Calculated properties

HSE run on Sn₄As₇N (R3) finished: formation energy per atom = 0.17 eV atom⁻¹